* α-Al2O3 in R-3c, (N(O) + Ga(Al)) complex, charge 0, spin 1/2, about C1 symmetry, nucleus: Al with 5 O at 1.86 to 2.00 Å and 1 N at 1.89 Å, 1.89 Å from the atom with the most spin: HSE06 (remark: the isotropic part lacks core polarization) aluminum-27 A-tensor principal value closest to zero -19.0 MHz, aluminum-27 A-tensor principal value ranked second by magnitude -23.3 MHz, ²⁷Al principal hyperfine constant A_ii (largest in magnitude) -23.5 MHz
* 2H-AlN, (Li(Al) + Ga(Al)) complex, charge 0, spin 1, about Cs symmetry, nucleus: Al with 4 N at 1.87 to 1.91 Å, 4.62 Å from the atom with the most spin, mean of 2 alike: HSE06 (remark: the isotropic part lacks core polarization) aluminum-27 A-tensor principal value closest to zero -12.2 MHz, aluminum-27 A-tensor principal value ranked second by magnitude -13.7 MHz, ²⁷Al principal hyperfine constant A_ii (largest in magnitude) -14.1 MHz